Calculated properties

WSnO4 (Pnna), +1.2% biaxial strain in the (010) plane | r2SCAN (remark: doubtful) | hole eff. mass (directional harmonic avg.): 2.765 m_0
CdPbSe2 (P3m1) | r²SCAN+SOC (remark: doubtful) | hole eff. mass (directional harmonic avg.): 0.456 m_0
YLuSe2F2 (R-3m), (0001) biaxial strain, ε = +0.8% | r²SCAN+D3(BJ) | hole eff. mass (directional harmonic avg.): 0.439 m_0
Ge2CO6 (C2) | r2SCAN | hole eff. mass (directional harmonic avg.): 3.585 m_0
Al2TeSe (R3m) | PBE+D3(BJ) | hole eff. mass (directional harmonic avg.): 0.329 m_0 | Voigt–Reuss–Hill shear modulus: 17.05 GPa | aggregate Young's modulus Y (VRH): 42.57 GPa | elastic constant C11: 80.82 GPa | elastic constant C12: 20.91 GPa
Sc2InAlN4 (R-3m) | LDA (VWN) | hole eff. mass (directional harmonic avg.): 0.636 m_0
Ba2CaTi3O9 (Cmmm), +1.2% shear strain between [001] and [100] | PBEsol (remark: doubtful) | hole eff. mass (directional harmonic avg.): 1.166 m_0
CoNiC2O6 (R-3) | PBE (remark: doubtful) | hole eff. mass (directional harmonic avg.): 7.468 m_0